First-principles data

When the (100) surface of ReIrSi2 (space group P21) is calculated with r²SCAN (remark: on (100), next to Ir), the barrier to splitting gaseous CH4 in r2SCAN is 0.50 eV, the barrier to splitting adsorbed CH4 in r2SCAN is 0.61 eV, the transition-state energy for splitting CH4 in r2SCAN is 0.50 eV and the energy of CH4's fragments side by side in r2SCAN is 0.12 eV.
We ran r²SCAN on the (001) surface of SnIr2TeS2 (space group P21) (remark: on (001), next to Ir) and found that its barrier to splitting gaseous CH4 in r2SCAN is 0.45 eV, its barrier to splitting adsorbed CH4 in r2SCAN is 0.55 eV and its transition-state energy for splitting CH4 in r2SCAN is 0.45 eV.
We ran r²SCAN on the (101) surface of Ca2NF (space group Pnma) (remark: on (101), C next to Ca, H to Ca and N) and found that its barrier to splitting gaseous CH4 in r2SCAN is 0.30 eV, its barrier to splitting adsorbed CH4 in r2SCAN is 0.46 eV and its transition-state energy for splitting CH4 in r2SCAN is 0.30 eV.
When the (331) surface of ThCu4Zn (space group F-43m) is calculated with r²SCAN (remark: on the Th side of (331), C next to Th, H to Cu and Th), the barrier to splitting gaseous CH4 in r2SCAN is 0.46 eV, the barrier to splitting adsorbed CH4 in r2SCAN is 0.69 eV, the transition-state energy for splitting CH4 in r2SCAN is 0.46 eV and the energy of CH4's fragments side by side in r2SCAN is -0.49 eV.
When the Pt4Pd3IrSi4(111) surface (space group P-43m) is calculated with r²SCAN (remark: on the IrPt3 side of (111), next to Ir), the barrier to splitting gaseous CH4 in r2SCAN is 0.38 eV, the barrier to splitting adsorbed CH4 in r2SCAN is 0.50 eV, the transition-state energy for splitting CH4 in r2SCAN is 0.38 eV and the energy of CH4's fragments side by side in r2SCAN is 0.04 eV.
We ran r²SCAN on the Ga2Cu9Pt2IrNi2(21-2) surface (space group P2/m) (remark: on (21−2), next to Ir) and found that its barrier to splitting gaseous CH4 in r2SCAN is 0.32 eV, its barrier to splitting adsorbed CH4 in r2SCAN is 0.40 eV and its transition-state energy for splitting CH4 in r2SCAN is 0.32 eV.
When the WV13S26(0001) surface (space group P-3) is calculated with r²SCAN (remark: on the W side of (0001), next to W), the barrier to splitting gaseous CH4 in r2SCAN is 0.24 eV, the barrier to splitting adsorbed CH4 in r2SCAN is 0.63 eV, the transition-state energy for splitting CH4 in r2SCAN is 0.24 eV and the energy of CH4's fragments side by side in r2SCAN is -0.64 eV.
We ran r²SCAN on the MoIn4Ni8Te8(0001) surface (space group P6_3/mmc) (remark: on (0001), next to Mo) and found that its barrier to splitting gaseous CH4 in r2SCAN is 0.42 eV, its barrier to splitting adsorbed CH4 in r2SCAN is 0.86 eV, its transition-state energy for splitting CH4 in r2SCAN is 0.42 eV and its energy of CH4's fragments side by side in r2SCAN is -0.01 eV.
When the (010) surface of Na26Li2Mg24RhBi25 (space group P2) is calculated with r²SCAN (remark: on the first side of (010), next to Rh), the barrier to splitting gaseous CH4 in r2SCAN is 0.30 eV, the barrier to splitting adsorbed CH4 in r2SCAN is 0.40 eV, the transition-state energy for splitting CH4 in r2SCAN is 0.30 eV and the energy of CH4's fragments side by side in r2SCAN is -0.99 eV.
We ran r²SCAN on the Cu5IrCa6As6(11-22) surface (space group P-62m) (remark: on the IrCu2As3 side of (11−22), next to Ir) and found that its barrier to splitting gaseous CH4 in r2SCAN is 0.18 eV, its barrier to splitting adsorbed CH4 in r2SCAN is 0.35 eV and its transition-state energy for splitting CH4 in r2SCAN is 0.18 eV.
We ran r²SCAN on the TaIn6Ni12Te12(010) surface (space group P2_1) (remark: on the TaTe3 side of (010), C next to Ta, H to Ni and Ta) and found that its barrier to splitting gaseous CH4 in r2SCAN is 1.11 eV, its energy of CH4's fragments side by side in r2SCAN is 0.12 eV and its transition-state energy for splitting CH4 in r2SCAN is 1.11 eV.
When the (010) surface of TiSi39C40 (space group Pm) is calculated with r²SCAN (remark: on the TiSi3C4 side of (010), C next to Ti, H to C and Ti), the barrier to splitting gaseous CH4 in r2SCAN is 0.46 eV, the barrier to splitting adsorbed CH4 in r2SCAN is 0.83 eV and the transition-state energy for splitting CH4 in r2SCAN is 0.46 eV.